Calculations on Ga4Co5Ti (space group P4/mmm) with r²SCAN yield a mean Bader charge (Ti) of 1.37 e, a mean Bader charge (Co) of -0.49 e and a mean Bader charge (Ga) of 0.27 e.
Calculations on Mn2Na3SbS6 (space group C2/m) with r²SCAN yield an electron mass (at 7° from the normal to the bc plane) of 0.85 m_e, an electron mass (along b) of 1.6 m_e and an electron mass (at 7° from c) of 2.3 m_e.
With r²SCAN+rVV10, we obtain for Sc2Po3 (space group C2/m) a calculated band gap of 0.0 eV.
Calculations on Rh3Nb2MgSb3 (space group Cc) with r²SCAN yield a mean Bader charge (Mg) of 1.63 e, a mean Bader charge (Nb) of 1.35 e, a mean Bader charge (Rh) of -1.23 e and a mean Bader charge (Sb) of -0.21 e.
Calculations on Rh5Ru (space group P4/mmm) with r²SCAN yield a resistivity times mean free path along worst axis of 5.97 ×10⁻¹⁶ Ω m².
With r²SCAN, we obtain for Ga2Ir3W (space group P4/mmm) a mean interband ε2 from 800 to 2500 nm of 32.
Calculations on ULaPb2S6 (space group R3) with r²SCAN+rVV10 yield a sizes of spin moments (with spin-orbit coupling, U) of 1.08 μB.
Calculations on UCo4B (space group P6/mmm) with r²SCAN yield a colour CIELAB (L*) of 82, a colour CIELAB (a*) of 1, a colour CIELAB (b*) of 1 and a colour CIELAB (C*) of 1.